Simulation summary

crystal  space group  method  formation energy [eV/atom]
uranium copper germanide UCuGe  P-6m2  r²SCAN  -0.34
Rb3AcSb2O6  P-3m1  r²SCAN  -2.13
Ac2PtN2  I4/mmm  r²SCAN  -1.28
SrPdPtSn2  I-4m2  r²SCAN  -0.75
cesium gold arsenide Cs3Au3As2  R-3m  r2SCAN+rVV10  -0.59
MgPtIn intermetallic  F-43m  r²SCAN  -0.68
cobalt thorium fluoride CoThF6  R-3  r2SCAN+U  -3.57
La4RuGa3  Pmm2  r²SCAN  -0.57
barium platinum arsenide BaPtAs  I4_1md  r2SCAN+rVV10  -1.11
thallium manganese protactinium sulfide Tl3Mn2PaS6  C2/m  r²SCAN  -1.09
sodium barium neptunium chloride Na2BaNpCl8  P2/m  r2SCAN+U  -2.25
K2MnGeBr6  R-3  r2SCAN+U+rVV10  -1.32
IrPd4In5  P4/mmm  r²SCAN  -0.48
FrHF3  P2_1/c  r²SCAN  -1.90
lanthanum nickel germanide La3Ni3Ge  C2/m  r²SCAN  -0.41
ScNbMn4  R3m  r²SCAN  -0.04